Calculated properties

At the r2SCAN level, Cs2KIrBr6 (Fm-3m) shows a calculated energy gap of 1.97 eV. At the GLLB-SC level, BeS$_{2}$Zn (I$\bar{4}$2d) shows a calculated energy gap of 5.13 eV. At the BLYP level, NiSn (P6$_{3}$/mmc) shows a calculated energy gap of 0.00 eV. At the vdW-DF2 level, Cs2KRhH6 (Fm-3m) shows a calculated energy gap of 2.33 eV. In experiments on N4Zr3 (cubic (c-N4Zr3), I-43d), the band gap is 1.6 eV. According to HSEsol, N$_{4}$Zr$_{3}$ (R$\bar{3}$m) has a calculated energy gap of 1.86 eV. According to BLYP, AlInPSb (P3m1) has a calculated energy gap of 0.00 eV. At the PBEsol level, CdIr2Sn2 (P-3m1) shows a calculated energy gap of 0.00 eV. At the r2SCAN-L level, GeIn$_{2}$S (R$\bar{3}$m) shows a calculated energy gap of 0.00 eV. At the SCAN0 level, NaScBi2O6 (R3) (+1.5% biaxial strain in the (0001) plane) shows a calculated energy gap of 2.46 eV. In experiments on unstrained ZnO (zinc blende, F-43m), the band gap is 3.27 eV. According to DD-RSH-CAM, ZnO (F-43m) (-2.4% uniaxial strain along [110], other dimensions held) has a calculated energy gap of 3.81 eV. According to HSE03, Hf$_{2}$S$_{3}$Se$_{3}$Ti (P1) has a calculated energy gap of 0.85 eV. According to vdW-DF3-opt1, HfTe$_{3}$ (P2$_{1}$/m) has a calculated energy gap of 0.00 eV.